Computed values

[PBEsol+D3(BJ)] beryllium zinc telluride (BeZn3Te4) (space group P-43m, cubic), +1.5% (111) biaxial strain: lowest zone-center optical phonon frequency (negative if imaginary) = 53.92 1/cm, average high-frequency dielectric constant = 8.620, n_∞ (orientational average) = 2.936, double refraction (n_e − n_o) = -0.031
[PBEsol] scandium tungsten boride (ScWB2) (space group Amm2, orthorhombic): Poisson's ratio (Voigt–Reuss–Hill average) = 0.182, v_L (polycrystal) = 7.089 km/s, polycrystalline shear wave velocity = 4.422 km/s, elastic Debye temperature θ_D = 649.8 K
[PET-OMat-S+D3(BJ) (machine-learned potential)] gallium aluminum nitride (GaAl2N3) (space group I-4m2, tetragonal), uniaxially strained by -4.5% along [001]: average volume per atom = 10.6 A^3/atom
[HSE06] rhombohedral KNbO3 (space group R3m, rhombohedral): calculated minimum vertical band gap = 4.639 eV
[PBEsol] SnSiO4 (space group Cmmm, orthorhombic), uniaxially strained by -1% along [001] (remark: without LO-TO splitting): maximum zone-center phonon frequency (no LO-TO splitting) = 829 1/cm
[r2SCAN] Y2Ir2Cu intermetallic (space group Immm, orthorhombic), uniaxially strained by -3% along [010] (remark: without LO-TO splitting): maximum zone-center phonon frequency (no LO-TO splitting) = 211 1/cm
[HISS] ScPbIO6 (space group P312, trigonal): electron band mass = 0.74 m_0
[r2SCAN] Sr4TeSe3 (space group R-3m, rhombohedral): density = 4.569 g/cm³, mean nearest-neighbour distance = 3.174 Å, a-axis length = 4.509 Å, c-axis lattice parameter = 44.28 Å, mean distance between the strontium site and the 6 closest atoms = 3.192 Å